Simulation summary

Calculations on CuLi$_{14}$MnO$_{9}$ (space group No. 143) ((0001) plane strained biaxially by +3%, remaining dimensions unchanged) with DFT-HSE06 (remark: doubtful) yield a theoretical energy band gap of 0.96 eV.

With HSE06+D3(BJ), we obtain for C$_{6}$H$_{6}$Se$_{6}$ (space group No. 14) a theoretical energy band gap of 2.91 eV.

Calculations on Mn$_{5}$Zn (space group No. 65) with DFT (LDA) yield a theoretical energy band gap of 0.00 eV.

Calculations on Co$_{3}$FeSc$_{2}$ (space group No. 166) (-1.6% (0001) biaxial strain) with DFT (LDA) yield a theoretical energy band gap of 0.00 eV.

Calculations on α-Pt$_{2}$Si ((100) plane strained biaxially by +3.6%, remaining dimensions unchanged) with DFT-r2SCAN yield a theoretical energy band gap of 0.00 eV.

With DFT-HSE06, we obtain for Cd$_{2}$S$_{2}$Te$_{3}$Zn$_{3}$ (space group No. 160) a theoretical energy band gap of 0.98 eV.

With BLYP, we obtain for AlAsInP (space group No. 156) (under uniaxial strain of +3% in the [1-100] direction) a theoretical energy band gap of 0.15 eV.

Calculations on Co$_{6}$PtRh (space group No. 123) (-4.5% (100) biaxial strain) with PBEsol+DMFT yield a theoretical energy band gap of 0.00 eV.

With B3PW91, we obtain for AgBrCaTe (space group No. 166) a theoretical energy band gap of 2.98 eV.

Calculations on an ultrathin sheet of MoS$_{4}$Sn (+3.2% in-plane biaxial strain) with DFT-r2SCAN yield a theoretical energy band gap of 0.34 eV.

With r2SCAN+rVV10, we obtain for C6H10S2 (space group P21/c) (+1.5% biaxial strain in the (001) plane, other dimensions held) a theoretical energy band gap of 3.70 eV.

Calculations on CoCu$_{2}$Sc$_{3}$ (space group No. 123) with DFT (LDA) yield a theoretical energy band gap of 0.00 eV.

With DFT-PBEsol, we obtain for AgEuFTe (space group No. 129) (under uniaxial strain of +1.5% in the [110] direction) a theoretical energy band gap of 0.00 eV.

Calculations on CdZn6Se7 (space group R3m) (+1.5% biaxial strain in the (0001) plane) with DD-RSH-CAM yield a theoretical energy band gap of 2.21 eV.

Calculations on rock-salt CaO (space group Fm-3m) (-3.6% biaxial strain in the (110) plane) with DFT-HSE06 yield a theoretical energy band gap of 5.13 eV. Experimentally, unstrained CaO (Fm-3m) has a band gap of 6.9 eV (direct, optical).

With RS-DDH, we obtain for AgCl$_{6}$FrKSc (space group No. 216) a theoretical energy band gap of 6.13 eV.

With DFT-HSE06, we obtain for Cd$_{2}$O$_{7}$Ta$_{2}$ (space group No. 12) a theoretical energy band gap of 4.78 eV. In the lab, Cd2O7Ta2 (Fd-3m) shows a band gap of 3.35 eV.

With DFT-HSE06, we obtain for AlCFeSc$_{2}$ (space group No. 123) (at a pressure of 12 GPa) a theoretical energy band gap of 0.00 eV.

Calculations on S$_{4}$Te$_{2}$Ti$_{2}$V (space group No. 156) with HSE06+D3(BJ) yield a theoretical energy band gap of 0.00 eV.

With DFT (LDA), we obtain for Co2NiAg3 (space group P3m1) a theoretical energy band gap of 0.00 eV.

Calculations on CuInPtSc (space group No. 216) with DFT-r2SCAN yield a theoretical energy band gap of 0.00 eV.

With DFT-HSE06, we obtain for Ga$_{3}$InP$_{2}$Sb$_{2}$ (space group No. 35) (P1 ordered phase) a theoretical energy band gap of 0.57 eV.

With DFT-PBEsol, we obtain for O$_{6}$RuSr$_{3}$ (space group No. 12) a theoretical energy band gap of 0.00 eV.

Calculations on Ag$_{2}$Bi$_{2}$NaRb$_{3}$ (space group No. 6) with DFT (LDA) yield a theoretical energy band gap of 0.75 eV.

With TM, we obtain for S$_{2}$Se$_{2}$SnTi (space group No. 8) a theoretical energy band gap of 0.00 eV.

Calculations on Y4CNS2 (space group P2/m) (+1.6% biaxial strain in the (001) plane, other dimensions held) with HSE03 yield a theoretical energy band gap of 0.00 eV.

Calculations on CsCl-type InPd (+3% (111) biaxial strain) with DFT-HSE06 yield a theoretical energy band gap of 0.00 eV. Experimentally, unstrained InPd (B2, Pm-3m) has a band gap of 0 eV (a metal, no gap).

With DFT-HSE06, we obtain for AgCa$_{2}$Ni$_{4}$Sb$_{3}$ (space group No. 115) a theoretical energy band gap of 0.00 eV.

Calculations on Ti3Sn (space group Pm-3m) (-1.2% biaxial strain in the (110) plane) with MS-B86bl yield a theoretical energy band gap of 0.00 eV.

Calculations on GaMn$_{4}$Sn (space group No. 65) with optB88-vdW yield a theoretical energy band gap of 0.00 eV.

Calculations on Ag$_{2}$BeF$_{4}$ (space group No. 121) with optB88-vdW yield a theoretical energy band gap of 1.46 eV.

Calculations on Al$_{4}$CoTa$_{2}$ (space group No. 8) with HSE12s yield a theoretical energy band gap of 0.00 eV.